Computed values

compound	system	theory	remark	result
bare Ir(111) surface	reaction Ru(EtCp)2 → Ru(EtCp)* + EtCp* (Ru(EtCp)2 = bis(ethylcyclopentadienyl)ruthenium), supercell area 1.02 nm², p_gas = 10 Pa	transition-state theory on r2SCAN+rVV10	this method missed its lab check on sticking probabilities; a higher saddle may lie on the way; crowded by its periodic images; the adsorbed molecule has a nearly broken bond	Arrhenius activation energy of the reaction from the adsorbed state at 250 °C 0.57 eV; log10(ν / s⁻¹) of the reaction out of the adsorbed state at 250 °C 13.9; log10(k/s⁻¹) from the adsorbed state at 250 °C 8.4
native cobalt oxide, modelled as wurtzite CoO(0001) with 5.7 bridging OH/nm²	MoO2Cl2 adsorbed on a full inhibitor layer of butylphosphonic acid (bound by BuPO3H2 → PC4H10O3* + H*; 2.8 per nm²), supercell area 1.40 nm², p_gas = 10 Pa	transition-state theory on r2SCAN+rVV10	not checked against measurements; with estimated vibrations	base-10 logarithm of the equilibrium fractional coverage of the intact adsorbate at 400 °C, without reactions -6.3
α-cristobalite SiO2(101) with 4.9 Si-H per nm²	RuO4 adsorbed, 1.63 nm² cell	r2SCAN+rVV10	a lower, reacted state exists	shortest adsorbate–surface Ru–O distance (Ru of the adsorbate, O of the surface) 3.31 Å; net Bader charge of the adsorbed molecule -0.03 e
bare W(110) surface	reaction MoO2(acac)2 → MoO(acac)2* + O* (MoO2(acac)2 = bis(acetylacetonato)dioxomolybdenum) at a full inhibitor layer of acetylacetone (enol) (bound by Hacac → C5H7O2* + ½ H2; 2.7 per nm²), slab cell with a surface area of 1.48 nm²	rev-vdW-DF2//r2SCAN+rVV10	not checked against measurements; other bonds change too; the inhibitors move aside, over an unknown barrier	E(adsorbed products) − E(separated reactants) -0.75 eV
bare Rh(111)	inhibitor layer of butanethiol (bound by BuSH → C4H9S* + ½ H2), 0.99 nm² cell, 1.0 molecules per nm²	r2SCAN+rVV10	-	average sulfur–rhodium distance for the bonds that attach the adsorbate to the surface 2.27 Å; mean qB of the largest adsorbed fragment of each molecule -0.10 e; change in the cell's dipole moment from the uninhibited surface (positive if its positive end points outward) 0.55 e Å
bare Ru(0001) surface	reaction HfCp(NMe2)3 → C11H22HfN3* + H* (by C-H scission; HfCp(NMe2)3 = (cyclopentadienyl)tris(dimethylamido)hafnium) at a full inhibitor layer of benzenethiol (bound by PhSH → C6H5S* + ½ H2; 1.9 per nm²), less one molecule per cell,, slab cell with a surface area of 1.57 nm²	r2SCAN+rVV10	not checked against measurements; the inhibitors move aside, over an unknown barrier	E(adsorbed products) − E(separated reactants) -2.46 eV
AlN(0001), with NH2 on three in four of the top Al atoms and NH3 on the rest, carrying the product of Ru(PhEt)(Et-chd) → Ru(PhEt)* + Et-chd	H2 adsorbed, supercell area 1.00 nm², p_gas = 10 Pa	transition-state theory on optB88-vdW//r2SCAN+rVV10	not checked against measurements; includes a rearrangement of the surface; the polar slab has an unscreened field; the precursor's own reaction is doubtful	base-10 logarithm of the equilibrium fractional coverage of the intact adsorbate at 250 °C, without reactions -6.5
hydroxylated hexagonal La2O3(0001) (10.0 OH/nm²)	reaction Ru(tmm)(CO)3 → RuC7H6O3* (in which the surface's O-H bond parts; Ru(tmm)(CO)3 = tricarbonyl(trimethylenemethane)ruthenium), slab cell with a surface area of 1.20 nm²	rev-vdW-DF2//r2SCAN+rVV10	not checked against measurements; the slab has a lower form; the surface has many forms, and lower ones may exist	E(adsorbed products) − E(separated reactants) -1.02 eV
H-capped germanium (100)-(2×1) surface, one H on each atom of the dimers	reaction Mo(CO)6 → Mo(CO)5* + CO, slab cell with a surface area of 1.28 nm²	HSE06-D3(BJ)//r2SCAN+rVV10	not checked against measurements	E(adsorbed products) − E(separated reactants) 0.24 eV; net reaction energy with reactants and products at infinite separation 0.32 eV; desorption energy of the gaseous by-product 0.08 eV
bare Co(0001) surface	MoCl5 adsorbed on a full inhibitor layer of butanal (bound by butanal → C4H7O* + ½ H2; 6.1 per nm²), slab cell with a surface area of 1.47 nm²	r2SCAN+rVV10	not checked against measurements; the adsorbed precursor is ionized, so this holds only at about one per cell	adsorption energy for molecular (undissociated) adsorption, negative if favorable -1.22 eV
amorphous HfO2 surface with an OH density of 6.7 nm⁻²	HfCl4 adsorbed on a full inhibitor layer of benzoic acid (bound by PhCOOH + OH* → C7H5O2* + H2O; 5.0 per nm²), less one molecule per cell,, supercell area 1.19 nm², p_gas = 10 Pa	transition-state theory on r2SCAN+rVV10	not checked against measurements; one patch of a glass that a learned potential made; with estimated vibrations	base-10 logarithm of the equilibrium fractional coverage of the intact adsorbate at 250 °C, without reactions -8.4
clean TiN(100) surface	Mo(CO)6 adsorbed on a full inhibitor layer of hexanethiol (bound by HexSH → C6H13S* + ½ H2; 5.6 per nm²), less one molecule per cell,, supercell area 1.78 nm², p_gas = 10 Pa	transition-state theory on rev-vdW-DF2//r2SCAN+rVV10	not checked against measurements; with estimated vibrations	base-10 logarithm of the equilibrium fractional coverage of the intact adsorbate at 250 °C, without reactions -9.2
clean distorted cubic-phase TaN(100)	reaction HfCl4 → HfCl3* + Cl* at a full inhibitor layer of aniline (bound by aniline → C6H6N* + ½ H2; 3.9 per nm²), less one molecule per cell,, supercell area 1.54 nm², p_gas = 10 Pa	transition-state theory on rev-vdW-DF2//r2SCAN+rVV10	not checked against measurements; its electronic state is in doubt; the ideal slab's distortion is peculiar to this cell; the product can fall back, so it assumes a further step that takes 1 s; with estimated vibrations	log10 of the net turnover frequency in s⁻¹ at 150 °C, neglecting competing reactions 0.4; log10 of the net turnover frequency in s⁻¹ at 250 °C, neglecting competing reactions 0.3; log10 of the net turnover frequency in s⁻¹ at 350 °C, neglecting competing reactions 0.3
bare Cu(100) surface	reaction [C6H6N]* + MoCl5 → Cl* + [C6H6N]MoCl4* at a full inhibitor layer of aniline (bound by aniline → C6H6N* + ½ H2; 3.9 per nm²), supercell area 1.01 nm², p_gas = 10 Pa	transition-state theory on r2SCAN+rVV10	not checked against measurements; from a constrained structure, not a true saddle; the adsorbed precursor is ionized, so this holds only at about one per cell; the top may be a constrained point on the way into the layer; with estimated vibrations	log10 of the net turnover frequency in s⁻¹ at 250 °C, neglecting competing reactions -0.7; log10 of the net turnover frequency in s⁻¹ at 400 °C, neglecting competing reactions -0.6; log10 of the net turnover frequency in s⁻¹ at 550 °C, neglecting competing reactions -0.8
amorphous Si2N2O functionalized with NH2 at 1.7/nm², OH at 3.4/nm² and NH at 3.4/nm²	reaction O-H* + RuCp2 → O-Ru(C5H5)* + CpH (RuCp2 = bis(cyclopentadienyl)ruthenium), supercell area 1.18 nm², p_gas = 10 Pa	transition-state theory on optB88-vdW//r2SCAN+rVV10	r2SCAN+rVV10 missed its lab check on sticking probabilities; its edge-sharing tetrahedra may be unusually reactive; one patch of a glass that a learned potential made; the slab has a lower form	Arrhenius activation energy of the reaction from the adsorbed state at 250 °C 2.02 eV; log10(k/s⁻¹) from the adsorbed state at 250 °C -7.0; log10(k_−1/s⁻¹) for the reverse step at 250 °C 6.2; log10 of the forward rate per site in s⁻¹ at 250 °C, ignoring the reverse reaction -11.9
bare tetragonal W2N(001) in the β-Mo2N structure	tricarbonyl(trimethylenemethane)ruthenium adsorbed, supercell area 1.46 nm², p_gas = 10 Pa	transition-state theory on optB88-vdW//r2SCAN+rVV10	not checked against measurements; its electronic state is in doubt; the adsorbed molecule has a nearly broken bond; the slab has a lower form	base-10 logarithm of the equilibrium fractional coverage of the intact adsorbate at 250 °C, without reactions 0.0
Ru(0001), with a full layer of H in fcc hollows versus amorphous HfO2 with 6.7 OH per nm²	initial uptake of tetrakis(dimethylamido)hafnium with no inhibitor, precursor at 10 Pa	transition-state theory on r2SCAN+rVV10 (no better than guessing on published processes)	this method missed its lab check on sticking probabilities; first steps on ideal surfaces, not a film's selectivity; one patch of a glass that a learned potential made; the limits are for a further step that takes 1 s or no time; this approach missed its lab check on selectivity; uptake on H-covered Ru is rough	lower bound on log10[r(H/Ru)/r(HfO2)] at 150 °C -5.3; lower bound on log10[r(H/Ru)/r(HfO2)] at 250 °C -6.7; lower bound on log10[r(H/Ru)/r(HfO2)] at 350 °C -6.6; upper limit of log10 of the uptake rate on H-covered Ru over that on HfO2 at 150 °C -1.2; upper limit of log10 of the uptake rate on H-covered Ru over that on HfO2 at 250 °C -2.2; upper limit of log10 of the uptake rate on H-covered Ru over that on HfO2 at 350 °C -2.8
a-Si3N4 with an areal density of 4.3 per nm² for NH2 and 4.3 per nm² for NH	reaction N-H* + Ru(EtCp)2 → N-Ru(EtCp)* + EtCpH (Ru(EtCp)2 = bis(ethylcyclopentadienyl)ruthenium) at a full inhibitor layer of 1,2-ethanedithiol (bound by ethanedithiol + NH2* → C2H5S2* + NH3; 3.4 per nm²), less one molecule per cell,, slab cell with a surface area of 1.16 nm²	r2SCAN+rVV10	not checked against measurements; a lower path may exist; an unconfirmed saddle; its edge-sharing tetrahedra may be unusually reactive; one patch of a glass that a learned potential made; the reference layer relaxed to a lower form; the slab has a lower form	ETS relative to the separated reactants 2.10 eV; ETS − EIS, with the adsorbed state as initial state (IS) 2.93 eV; inhibitor-induced shift in transition-state energy (inhibited minus uninhibited surface, each at its best site) 0.49 eV
Si(100)-(2×1), with one H on each dimer atom, carrying the product of Si-H* + Ru(C6H6)(chd) → Si-Ru(C6H6)(chd·H)*	reaction Ru(C6H6)(chd·H)* + H2 → RuH(C6H6)* + chd·H2, 1.18 nm² cell, gas at 10 Pa	transition-state theory on ωB97M-V//r2SCAN+rVV10	not checked against measurements; a higher saddle may lie on the way; a lower path may exist; the saddle covers only part of the step	log10 of the net turnover frequency in s⁻¹ at 150 °C, neglecting competing reactions -9.8; log10 of the net turnover frequency in s⁻¹ at 250 °C, neglecting competing reactions -7.2; log10 of the net turnover frequency in s⁻¹ at 350 °C, neglecting competing reactions -5.3; log10 of the net turnover frequency in s⁻¹ at 450 °C, neglecting competing reactions -4.0
amorphous Al2O3 surface with an OH density of 7.2 nm⁻²	bis(acetylacetonato)dioxomolybdenum adsorbed on a full inhibitor layer of (dimethylamino)trimethylsilane (bound by SiMe3(NMe2) + H* → SiC3H9* + C2H7N; 2.7 per nm²), less one molecule per cell,, slab cell with a surface area of 1.11 nm²	HSE06-D3(BJ)//r2SCAN+rVV10	not checked against measurements; crowded by its periodic images; one patch of a glass that a learned potential made; the slab has a lower form	adsorption energy for molecular (undissociated) adsorption, negative if favorable -1.64 eV
monoclinic ZrO2(-111), hydroxylated (4.5 bridging OH per nm²)	reaction [C4H10O3P]H* + Hf(NMe2)4 → [C4H10O3P]Hf(NMe2)3* + HNMe2 (Hf(NMe2)4 = tetrakis(dimethylamido)hafnium) at a full inhibitor layer of butylphosphonic acid (bound by BuPO3H2 + OH* → PC4H10O3* + H2O; 4.5 per nm²), less one molecule per cell,, supercell area 1.33 nm², p_gas = 10 Pa	transition-state theory on HSE06-D3(BJ)//r2SCAN+rVV10	not checked against measurements; a chelated product may be lower; the reference layer relaxed to a lower form; the top may be a constrained point on the way into the layer; with estimated vibrations	log10 of the net turnover frequency in s⁻¹ at 150 °C, neglecting competing reactions 3.1; log10 of the net turnover frequency in s⁻¹ at 250 °C, neglecting competing reactions 1.7; log10 of the net turnover frequency in s⁻¹ at 350 °C, neglecting competing reactions 0.8
bare Mo(110)	reaction MoO2Br2 → MoO2Br* + Br* at a full inhibitor layer of acetylacetone (enol) (bound by Hacac → C5H7O2* + ½ H2; 3.3 per nm²), 1.54 nm² cell	optB88-vdW//r2SCAN+rVV10	not checked against measurements; from a constrained structure, not a true saddle; the inhibitors move aside, over an unknown barrier; the top may be a constrained point on the way into the layer	ETS relative to the separated reactants 1.39 eV
bare Cu(110) surface relative to amorphous SiO2 with 4.1 OH nm⁻²	initial uptake of tricarbonyl(trimethylenemethane)ruthenium with no inhibitor, under 10 Pa of precursor	transition-state theory on optB88-vdW//r2SCAN+rVV10 (no better than guessing on published processes)	r2SCAN+rVV10 missed its lab check on sticking probabilities; first steps on ideal surfaces, not a film's selectivity; one patch of a glass that a learned potential made; the limits are for a further step that takes 1 s or no time; the reference surface relaxed to a lower form; the slab has a lower form; this approach missed its lab check on selectivity; uptake on Cu(110) may be too high	minimum log10 ratio of the uptake rate on Cu(110) to that on SiO2 at 250 °C 4.7; minimum log10 ratio of the uptake rate on Cu(110) to that on SiO2 at 350 °C 4.8; maximum log10 ratio of uptake rates, Cu(110) over SiO2, at 250 °C (upper bound) 6.9; maximum log10 ratio of uptake rates, Cu(110) over SiO2, at 350 °C (upper bound) 8.7
W(110), with half a layer of O in threefold hollows (2×1) versus amorphous Si3N4 with 4.3 NH2 and 4.3 NH per nm²	initial uptake of MoF6 with no inhibitor, under 10 Pa of precursor	transition-state theory on r2SCAN+rVV10 (no better than guessing on published processes)	this method missed its lab check on sticking probabilities; first steps on ideal surfaces, not a film's selectivity; one patch of a glass that a learned potential made; the slab has a lower form; this approach missed its lab check on selectivity	base-10 logarithm of the uptake rate on O-precovered W divided by that on Si3N4 at 250 °C 0.2
amorphous MoO3 with an OH density of 4.1 nm⁻², as a model of native Mo oxide	reaction [C2H5O]* + Ru(EtCp)2 → EtCp* + [C2H5O]Ru(EtCp) (Ru(EtCp)2 = bis(ethylcyclopentadienyl)ruthenium) at a full inhibitor layer of ethanol (bound by EtOH + OH* → C2H5O* + H2O; 3.4 per nm²), less one molecule per cell,, slab cell with a surface area of 1.46 nm²	r2SCAN+rVV10	not checked against measurements; one patch of a glass that a learned potential made	net reaction energy with reactants and products at infinite separation 2.30 eV
bare Pt(111)	reaction Ru(dmpd)2 → C14H21Ru* + H* (by C-H scission; Ru(dmpd)2 = bis(2,4-dimethylpentadienyl)ruthenium), 1.07 nm² cell	RPBE//r2SCAN+rVV10	r2SCAN+rVV10 missed its lab check on barriers; a higher saddle may lie on the way; its electronic state is in doubt; the adsorbed molecule has a nearly broken bond	ETS − EIS, with the adsorbed state as initial state (IS) 1.09 eV